Calculated properties

Task: estimate the r2SCAN+rVV10 result for interstitial C in wurtzite CdS.
Answer: QTAIM charge of the C atom with the defect in the +4 charge state -0.49 e, QTAIM charge of the C atom with the defect in the +3 charge state -0.42 e, QTAIM charge of the C atom with the defect in the +2 charge state -0.95 e, QTAIM charge of the C atom with the defect in the +1 charge state -0.94 e and QTAIM charge of the C atom with the defect in the 0 charge state -0.76 e

Task: estimate the PW6B95-D3(BJ)//ωB97X-D3(BJ) result for the gas-phase reaction Si(CH3)3(N(CH3)2) + Si(NH2)(OSiH3)3 → Si(CH3)3(NH2) + Si(OSiH3)3(N(CH3)2) (second reactant: a molecular model of an amino group on oxide; surface modeled: silicon oxynitride) (remark: not checked against measurements; part of the path wasn't followed, so the barrier may be higher).
Answer: ΔH‡ (298 K, singlet path, vs. separated reactants) 72.0 kJ/mol

Q: What does binary-encounter-Bethe (BEB) theory on Hartree-Fock orbitals with an ωB97M-V threshold give for gaseous PHMe2 (name: dimethylphosphine) (remark: not checked against measurements)?
A: The total electron-impact ionization cross section at 70 eV is 9.94 Å², the total electron-impact ionization cross section at 100 eV is 9.47 Å², the total electron-impact ionization cross section at 200 eV is 7.26 Å², the total electron-impact ionization cross section at 500 eV is 4.14 Å² and the total electron-impact ionization cross section at 1000 eV is 2.48 Å².

Task: estimate the binary-encounter-Bethe (BEB) theory on Hartree-Fock orbitals with an ωB97M-V threshold result for gaseous SnHEt3 (name: triethylhydridotin) (remark: not checked against measurements).
Answer: total electron-impact ionization cross section at 10 eV 0.336 Å², total electron-impact ionization cross section at 12 eV 1.23 Å², total electron-impact ionization cross section at 15 eV 3.21 Å², total electron-impact ionization cross section at 20 eV 8.13 Å², total electron-impact ionization cross section at 30 eV 15.1 Å² and total electron-impact ionization cross section at 50 eV 20.5 Å²

Task: estimate the r2SCAN+rVV10//rev-vdW-DF2 result for Al(CH₂CHCH₂)(CH₃)(ads) → Al(CH₃)(ads) + CH₂CHCH₂(ads) on mixed-terminated (Al/Ir) IrAl(110) (remark: this method puts whole depositions too far uphill).
Answer: reaction energy at infinite separation of the adsorbed species -0.56 eV

Q: What does HSE give for a pair made of substitutional P on the Si site and substitutional P on the Ge site in zinc-blende Si₀.₅Ge₀.₅ (ordered phase of the alloy, minimum-energy defect configuration at each q) (remark: not checked against measurements)?
A: The relaxation volume in charge state 0 is -1.7 Å^3, the dE_f/dε for biaxial strain in the (001) plane, tension positive, q = 0 is 12 meV/%, the strain sensitivity of the defect formation energy under [110] uniaxial tensile stress, signed minimum over orientations (q = 0) is -60 meV/% and the strain derivative of the defect formation energy for uniaxial stress along [110] (tensile strain positive), charge state 0, maximum over defect orientations is 71 meV/%.

Task: estimate the GGA-PBEsol result for Rh_3 cluster adsorbed on a freestanding MoS₂ monolayer with a top-side S vacancy concentration of 1/16 (lowest-energy geometry found, no chemical reaction with the support) (remark: the same calculation in r2SCAN+rVV10 missed its lab check).
Answer: E/atom above the bulk metal 1.44 eV and energy released per atom on forming the adsorbed cluster from free gas-phase atoms (positive if exothermic) 5.23 eV

Task: estimate the r2SCAN+rVV10 on rescaled rev-vdW-DF2 geometries result for C in place of one Ti atom 0.2 Å below the TiN(100) surface (C relaxes off the site) (remark: the same calculation in rev-vdW-DF2 missed its lab check on pure metals; a host atom moved far off its site; reference state: run without spin, though it may be magnetic).
Answer: segregation energy relative to the equivalent site 4.2 Å below the surface (negative if this site is favored) -2.39 eV